DFT results

| formula | symmetry | method | remark | result |
|---|---|---|---|---|
| orthorhombic Cs2RbI3 | Immm | r2SCAN-L | - | hole mass (harmonic mean over directions) 1.461 m_e |
| cubic Ca4H3F5 | P-43m | PBEsol+D3 | - | hole mass (harmonic mean over directions) 2.132 m_e; shear modulus (Hill average) 38.25 GPa; Young's modulus (Hill average) 96.82 GPa; highest zone-centre vibration of the computed cell 996.2 cm⁻¹; energy of mixing from CaF2 and CaH2 in the Fm-3m structure 6.789 meV/atom; Poisson's ratio (Hill average) 0.266 |
| monoclinic cobalt phosphoselenide | P21/c | r²SCAN | - | hole mass (harmonic mean over directions) 0.354 m_e |
| monoclinic MgCd2Zn5O8 | Pm | PBEsol | - | hole mass (harmonic mean over directions) 0.362 m_e; energy of mixing from Mg3Zn5O8 and Cd3Zn5O8 in the Pm structure -6.539 meV/atom |
| monoclinic gallium sesquiselenide | C2/m | r²SCAN | - | hole mass (harmonic mean over directions) 0.576 m_e |
| orthorhombic KTlHgSnTe4 | I222 | HSE06 | - | hole mass (harmonic mean over directions) 0.773 m_e; energy of mixing from Tl2HgSnTe4 and K2HgSnTe4 in the I-42m structure -3.234 meV/atom |
| orthorhombic Cs2SnBrCl3I2 | Fmm2 | SCAN+rVV10 | doubtful | hole mass (harmonic mean over directions) 1.113 m_e |
| PdPtF8 | Imm2 | r²SCAN | doubtful | hole mass (harmonic mean over directions) 3.331 m_e |